## migration of the complex of substitutional Si and a vacancy on Ni sites along the Σ3 (112) symmetric tilt grain boundary about [1$\bar{1}$0] in CsCl-structured NiAl
r2SCAN meta-GGA results
remark: not checked against measurements; the defect's lowest form includes an antisite, and might come apart
defect segregation energy with respect to bulk NiAl (negative = bound): -0.67 eV